Simulation summary

With PBEsol+D3(BJ), we obtain for Al3Ge (Pm-3m) (remark: doubtful) an average band velocity magnitude at E_F of 10.03 10⁵ m/s.

With SevenNet-l3i5 (machine-learned potential), we obtain for CaTi2Ir2 (I4/mmm) (at 5 gigapascals) (remark: without LO-TO splitting) a highest optical phonon frequency at Γ of 258 cm^-1.

With DFT (r2SCAN), we obtain for Cd4Cu (I4/mmm) a min. optical phonon freq. at Γ (imag. as negative) of 36.21 cm^-1.

Calculations on BiSbTe3 (Pmn21) with HSE06+D3(BJ) yield a theoretical smallest direct gap of 0.956 eV.

With hybrid DFT (HSE06), we obtain for HfTi2Zn3 (P-3m1) (remark: doubtful: it includes the strain energy of another functional's geometry) a formation energy per atom of -0.16 eV per atom.

With DFT (PBEsol), we obtain for LaY4Ag (P4/mmm) a volume of 29.0 Å³ per atom.

With DFT (PBEsol), we obtain for Zn3V2O8 (P-1) a formation energy per atom of -1.96 eV per atom.

With PET-MAD-S 1.6 (machine-learned potential), we obtain for Al3As2Sb (Pmn21) a Θ_D (elastic) of 341.1 K.

With PET-MAD-S 1.6 (machine-learned potential), we obtain for Fr2K6Te3Se (Fmm2) a min. optical phonon freq. at Γ (imag. as negative) of 31.00 cm^-1.

Calculations on Sc3Rh2In3 (P-62m) with TM yield a DOS within ~0.2 eV of E_F of 0.656 states/eV per atom.

With MEAM (force field), we obtain for zinc blende aluminum nitride (+2.25% [110]/[001] shear strain) a strain-induced change in total energy of 1.613 meV per atom and a shear component of the stress tensor of 2.212 GPa.

Calculations on InAl3P2As2 (R3m) (at 4 gigapascals) with DFT (PBEsol) yield a theoretical smallest direct gap of 1.840 eV.